r2SCAN+rVV10 gives AgMg(110) on C(110) (diamond structure) (remark: this method failed its lab check) a work of separation of 2.54 J/m², a work of adhesion (at most twice the metal's surface energy) of 2.18 J/m² and a contact angle of 0 degrees.

r2SCAN+rVV10 gives Ti5Si4(001) (P4_12_12) on top of SnSe(010) (Cmcm) (remark: this method failed a lab check: work of separation) a work of separation of 1.48 J/m².

r2SCAN+rVV10 predicts that Fm-3m Ag(100) on R-3m CdCN2(01-12) (remark: this method failed a lab check: work of separation) has a work of separation of 0.81 J/m².

r2SCAN+rVV10 gives Cu(111) on NiSi(111) (MnP structure) a work of separation of 3.09 J/m², a work of adhesion (at most twice the metal's surface energy) of 3.09 J/m², a contact angle of 48 degrees and a spacing of 1.70 Å.

r2SCAN+rVV10 predicts that Ti2InN(0001) (P6_3/mmc) on top of SrMg2Bi2(0001) (P-3m1) (remark: this method failed a lab check: work of separation) has a work of separation of 2.05 J/m².

r2SCAN+rVV10 predicts that Sn(100) deposited on C(110) (diamond structure) (remark: this method failed its lab check) has a work of separation of 2.11 J/m², a work of adhesion (at most twice the metal's surface energy) of 1.19 J/m² and a contact angle of 0 degrees. In experiments on Sn on C (graphite), the work of adhesion is 0.065 J/m² (1273 K, liquid metal, wetting angle).

r2SCAN+rVV10 gives FePt(101) (P4/mmm) on top of MgSb2O6(001) (P4_2/mnm) (remark: this method failed a lab check: work of separation) a work of separation of 2.71 J/m².

r2SCAN+rVV10 gives Cr(110) deposited on Ti-ended CaTiO3(010) (orthorhombic perovskite type) (remark: this method failed a lab check: a work of adhesion's change between two substrates) a work of separation of 2.03 J/m², a work of adhesion (at most twice the metal's surface energy) of 2.03 J/m² and a contact angle of 111 degrees.

r2SCAN+rVV10 predicts that Nb3Te4(10-10) (P6_3/m) on top of VIr3(110) (Pm-3m) has a work of separation of 3.01 J/m², a shortest distance across of 2.66 Å and a contact potential of -0.93 eV.

r2SCAN+rVV10 gives ZrSi(010) (Cmcm) on top of SrTiO3(100) (Pm-3m) (remark: this method failed a lab check: work of separation) a work of separation of 1.95 J/m².

r2SCAN+rVV10 predicts that SrP(10-10) (P-62m) on top of Ge3N4(10-10) (P31c) has a work of separation of 2.70 J/m², a shortest distance across of 2.25 Å and an interface dipole of -0.87 eV.

r2SCAN+rVV10 gives AgScO2(0001) (R-3m) on top of BN(0001) (P6_3/mmc) a work of separation of 0.59 J/m², a shortest distance across of 2.45 Å and an interface dipole of 0.62 eV.

r2SCAN+rVV10 gives Pmc21 AlInN2(010) [wurtzite (10-10)] on Pnma Li3PO4(101) a work of separation of 1.33 J/m², a shortest distance across of 1.85 Å and an interface dipole of 0.51 eV.

r2SCAN+rVV10 gives ZnO(10-10) (P6_3mc) on top of RbAlF4(100) (P4/mbm) a work of separation of 0.87 J/m², a shortest distance across of 1.90 Å and an interface dipole of -0.16 eV.

r2SCAN+rVV10 gives Sc2O3(100) (Ia-3) on top of ZrGeO4(001) (I4_1/a) a work of separation of 1.68 J/m², a shortest distance across of 2.02 Å and an interface dipole of -0.55 eV.

r2SCAN+rVV10 predicts that P6/mmm YSi2(10-11) on Im-3m W(110) has a work of separation of 3.77 J/m², a shortest distance across of 2.47 Å and a contact potential of -0.78 eV.

r2SCAN+rVV10 predicts that Fe(110) deposited on ZrO2(−111) (baddeleyite structure) (remark: this method failed a lab check: a work of adhesion's change between two substrates) has a work of separation of 1.67 J/m², a work of adhesion (at most twice the metal's surface energy) of 1.67 J/m² and a contact angle of 114 degrees. When Fe on ZrO2 is measured, the work of adhesion is 1.37 J/m² (liquid metal, in Ar + H2, sessile drop contact angle).

r2SCAN+rVV10 gives LaCu2(10-11) (P6/mmm) on top of Fe2B(101) (I4/mcm) a work of separation of 2.90 J/m², a shortest distance across of 2.07 Å and a contact potential of -1.39 eV.

r2SCAN+rVV10 predicts that GdGaO3(100) (Pnma) on top of CeO2(110) (Fm-3m) has a work of separation of 1.59 J/m², a shortest distance across of 2.20 Å and an interface dipole of 0.72 eV.

r2SCAN+rVV10 gives TaB2(0001) (P6/mmm) on top of Ga2AsP(100) (P-4m2) [zincblende (110)] (remark: this method failed a lab check: work of separation) a work of separation of 3.30 J/m².

r2SCAN+rVV10 gives Ni3Sn4(001) (C2/m) on top of NdTe(100) (Fm-3m) a work of separation of 1.36 J/m², a shortest distance across of 2.56 Å and a contact potential of 1.42 eV.

r2SCAN+rVV10 predicts that P42/mnm TaO2(100) on R-3m RbSmS2(10-14) (remark: this method failed a lab check: work of separation) has a work of separation of 0.81 J/m².

r2SCAN+rVV10 gives MgSe(100) (Fm-3m) on top of Ca2Ge(001) (Pnma) a work of separation of 0.78 J/m², a shortest distance across of 2.63 Å and an interface dipole of 0.65 eV.

r2SCAN+rVV10 gives C2/m TaSb2(001) on Pbcn MgTe2O5(001) (remark: this method failed a lab check: work of separation) a work of separation of 2.99 J/m².